HSE06 on r²SCAN+rVV10 geometries run on a vacancy of O at the 180° domain wall on (100) in polar orthorhombic (Pca21) Hf0.5Zr0.5O2, with the tetragonal pattern reversed and the polar layers in register, cations ordered in planes that alternate along c, charge +2, defect at (0.25, 0.75, 0.25) of the non-polar parent's cell, 3-fold O site, one defect per 51 Å² of wall, wall moving with oxygen crossing the cation plane (remark: not checked against measurements) finished: domain-wall motion barrier without the defect, for the same wall area = 0.106 eV
r²SCAN+rVV10 run on Sc in place of Ti at the 180° domain wall on (100) in tetragonal PbTiO3, with a and b clamped to SrTiO3, charge -1, defect at (0.5, 0.5, 0.5) of the non-polar parent's cell, one defect per 65 Å² of wall, wall moving held flat (remark: not checked against measurements) finished: domain-wall motion barrier without the defect, for the same wall area = 0.317 eV
HSE06 on r²SCAN+rVV10 geometries run on La in place of Zn at the 180° domain wall on (21-30) in wurtzite ZnO, an IDB* with a kink every 2½ cells, whose step moves those kinks, charge +1, one defect per 89 Å² of wall (remark: not checked against measurements) finished: domain-wall motion barrier without the defect, for the same wall area = 0.486 eV
r²SCAN on r²SCAN+rVV10 geometries run on interstitial O at the 180° domain wall on (010) in polar orthorhombic (Pca21) HfO2, unflipped tetragonal distortion, zero polar-layer shift across the wall, q = -2, defect at x = 0, y = 0, z = 0.5 of the nonpolar parent cell, areal density 1/(53 Å²) on the wall, wall migration with oxygen remaining in the same tetrahedral hole (remark: not checked against measurements) finished: domain-wall motion barrier without the defect, for the same wall area = 0.282 eV
r²SCAN+rVV10 run on La-for-Hf substitution at the (010)-plane 180° ferroelectric domain wall in o-phase (Pca2_1) Hf0.5Zr0.5O2, with the tetragonal pattern reversed and the polar layers in register, which is locally Pbca, cations ordered in planes that alternate along c, at +1% biaxial strain across the polar axis, charge -1, defect at (0, 0, 0) of the non-polar parent's cell, one defect per 53 Å² of wall, wall moving with oxygen crossing the cation plane (remark: not checked against measurements) finished: domain-wall motion barrier without the defect, for the same wall area = 0.780 eV
LDA on r²SCAN+rVV10 geometries run on La substituting for Hf paired with an O vacancy at the 180° domain wall on (110) in polar orthorhombic (Pca2₁) HfO2, with the tetragonal pattern reversed and the polar layers in register, charge +1, defect at (0, 0, 0) and (0.25, -0.25, 0.25) of the non-polar parent's cell, 3-fold O site, one defect per 73 Å² of wall, wall moving with oxygen crossing the cation plane (remark: not checked against measurements; depends on the cell's width) finished: domain-wall motion barrier without the defect, for the same wall area = 0.271 eV
r²SCAN on r²SCAN+rVV10 geometries run on Al substituting for Zr paired with an O vacancy at the 180° domain wall on (010) in polar orthorhombic (Pca2₁) ZrO2, wall without tetragonal-mode reversal or polar-layer shift, moving with O kept inside its metal tetrahedron, one q = +1 complex per 54 Å² of wall, located at (0, 0, 0) and (-0.25, -0.25, 0.25) in the non-polar parent cell, 3-fold O site (remark: not checked against measurements) finished: domain-wall motion barrier without the defect, for the same wall area = 0.056 eV
LDA on r²SCAN+rVV10 geometries run on Al vacancy complexed with substitutional O on the N site at the 180° (11-20) domain wall in wurtzite AlN, armchair IDB, pair at (0.333, 0.667, 0) and (0.333, 0.667, -0.5) of nonpolar parent cell, total charge -2, DW area 107 Å²/pair, moving DW kept flat (remark: not checked against measurements) finished: domain-wall motion barrier without the defect, for the same wall area = 1.946 eV
LDA on r²SCAN+rVV10 geometries run on Ge-for-Zr substitution at the (010)-plane 180° ferroelectric domain wall in o-phase (Pca2_1) ZrO2, unflipped tetragonal distortion, zero polar-layer shift across the wall, q = 0, defect at x = 0, y = 0, z = 0 of the nonpolar parent cell, areal density 1/(54 Å²) on the wall, wall migration with oxygen remaining in the same tetrahedral hole (remark: not checked against measurements) finished: domain-wall motion barrier without the defect, for the same wall area = 0.174 eV
r²SCAN on r²SCAN+rVV10 geometries run on Al in place of Hf paired with a vacancy of O at the 180° domain wall on (100) in polar orthorhombic (Pca21) Hf0.5Zr0.5O2, with the tetragonal pattern reversed and the polar layers in register, cations ordered in planes that alternate along c, charge +1, defect at (0, 0, 0) and (0.25, -0.25, 0.25) of the non-polar parent's cell, 3-fold O site, one defect per 51 Å² of wall, wall moving with oxygen crossing the cation plane (remark: not checked against measurements) finished: domain-wall motion barrier without the defect, for the same wall area = 0.105 eV
LDA on r²SCAN+rVV10 geometries run on N-for-O substitution at the (100)-plane 180° ferroelectric domain wall in o-phase (Pca2_1) Hf0.5Zr0.5O2, with the tetragonal pattern reversed and the polar layers in register, cations ordered in planes that alternate along c, charge -1, defect at (0.25, 0.75, 0.25) of the non-polar parent's cell, 3-fold O site, one defect per 51 Å² of wall, wall moving with oxygen crossing the cation plane (remark: not checked against measurements) finished: domain-wall motion barrier without the defect, for the same wall area = 0.138 eV
HSE06 on r²SCAN+rVV10 geometries run on Al-for-Hf substitution at the (010)-plane 180° ferroelectric domain wall in o-phase (Pca2_1) HfO2, with the tetragonal pattern reversed and the polar layers in register, which is locally Pbca, at +1% biaxial strain across the polar axis, charge -1, defect at (0, 0, 0) of the non-polar parent's cell, one defect per 53 Å² of wall, wall moving with oxygen crossing the cation plane (remark: not checked against measurements) finished: domain-wall motion barrier without the defect, for the same wall area = 0.973 eV
r²SCAN+rVV10 run on Ta in place of Ga at the 180° domain wall on (10-10) in wurtzite GaN, the zigzag inversion boundary IDB*, charge +2, one defect per 99 Å² of wall, wall moving held flat (remark: not checked against measurements) finished: domain-wall motion barrier without the defect, for the same wall area = 3.439 eV
PBEsol on r²SCAN+rVV10 geometries run on a vacancy of Ba paired with a vacancy of O at the 180° domain wall on (100) in tetragonal BaTiO3, with a and b clamped to SrTiO3, charge 0, defect at (0, 0, 0) and (-0.5, -0.5, 0) of the non-polar parent's cell, one defect per 65 Å² of wall, wall moving held flat (remark: not checked against measurements) finished: domain-wall motion barrier without the defect, for the same wall area = 0.307 eV
PBEsol on r²SCAN+rVV10 geometries run on Mg in place of Al at the 180° domain wall on (10-10) in wurtzite AlN, the zigzag inversion boundary IDB*, charge -1, one defect per 93 Å² of wall, wall moving held flat (remark: not checked against measurements) finished: domain-wall motion barrier without the defect, for the same wall area = 2.868 eV
r²SCAN+rVV10 run on Sn substituting for Ti at the 180° domain wall on (100) in tetragonal BaTiO3, SrTiO3-clamped a and b axes, net charge 0 on the defect, crystal coordinates (0.5, 0.5, 0.5) in the non-polar parent cell, defect density on the wall 1 per 65 Å², wall moving as a whole flat front (remark: not checked against measurements) finished: domain-wall motion barrier without the defect, for the same wall area = 0.296 eV
PBEsol on r²SCAN+rVV10 geometries run on Si_Hf point defect in Pca21-HfO2, located at the 90° domain wall (head-to-tail configuration, wall plane (011)), b–c twin boundary via (a,c,b), defect with q = 0 at (0.5, 0.5, 0) in nonpolar parent coordinates, areal defect density 1/(74 Å²), boundary migrates with O remaining in the same cation tetrahedron (remark: not checked against measurements) finished: domain-wall motion barrier without the defect, for the same wall area = 0.079 eV
r²SCAN+rVV10 run on vacant N site at the (21-30)-oriented 180° domain wall in w-AlN, kinked IDB* (one kink per 2½ cells) advancing by kink motion, -2% biaxial strain in the plane normal to the polar axis, defect charge +1, wall area per defect 81 Å² (remark: not checked against measurements) finished: domain-wall motion barrier without the defect, for the same wall area = 1.251 eV
r²SCAN+rVV10 run on Ca dopant on the Ga sublattice at the (10-10)-plane 180° domain wall in wurtzite GaN, IDB*-type inversion domain wall (zigzag), defect in the -1 charge state, areal defect density 1/99 Å⁻², flat-wall migration (remark: not checked against measurements) finished: domain-wall motion barrier without the defect, for the same wall area = 3.439 eV
r²SCAN on r²SCAN+rVV10 geometries run on Sc substituting for Hf paired with an O vacancy at the 180° domain wall on (010) in polar orthorhombic (Pca2₁) Hf0.5Zr0.5O2, Pbca-like DW, reversed tetragonal mode, in-register polar layers, c-layered cations, q = +1, pair at nonpolar parent positions (0, 0, 0) and (0.25, -0.25, 0.25), O site (CN = 3), A_DW = 53 Å² per pair, DW motion via the through-cation-plane O path (remark: not checked against measurements) finished: domain-wall motion barrier without the defect, for the same wall area = 0.774 eV
LDA on r²SCAN+rVV10 geometries run on Ti dopant on the Ga sublattice at the (10-10)-plane 180° domain wall in wurtzite GaN, IDB*-type inversion domain wall (zigzag), defect in the +1 charge state, areal defect density 1/99 Å⁻², flat-wall migration (remark: not checked against measurements) finished: domain-wall motion barrier without the defect, for the same wall area = 3.459 eV
HSE06 on r²SCAN+rVV10 geometries run on Si dopant on the Al sublattice at the (21-30)-plane 180° domain wall in wurtzite AlN, kinked IDB* (one kink per 2½ cells) advancing by kink motion, +4% biaxial strain in the plane normal to the polar axis, defect charge +1, wall area per defect 83 Å² (remark: not checked against measurements) finished: domain-wall motion barrier without the defect, for the same wall area = 0.654 eV
r²SCAN on r²SCAN+rVV10 geometries run on W-for-Hf substitution at the (010)-plane 180° ferroelectric domain wall in o-phase (Pca2_1) HfO2, unflipped tetragonal distortion, zero polar-layer shift across the wall, q = +2, defect at x = 0, y = 0, z = 0 of the nonpolar parent cell, areal density 1/(53 Å²) on the wall, wall migration with oxygen remaining in the same tetrahedral hole (remark: not checked against measurements) finished: domain-wall motion barrier without the defect, for the same wall area = 0.282 eV
PBEsol on r²SCAN+rVV10 geometries run on Si substituting for Hf paired with an O vacancy at the 180° domain wall on (010) in polar orthorhombic (Pca2₁) Hf0.5Zr0.5O2, unchanged tetragonal pattern, no offset of the polar layers, alternating (001) cation layers, defect complex of charge 0 at (0, 0, 0) and (0.25, -0.25, 0.25) in the nonpolar parent's unit cell, 3-coordinated O site, one complex per 53 Å² of domain wall, wall propagating by O shifts within the same cation tetrahedron (remark: not checked against measurements) finished: domain-wall motion barrier without the defect, for the same wall area = 0.127 eV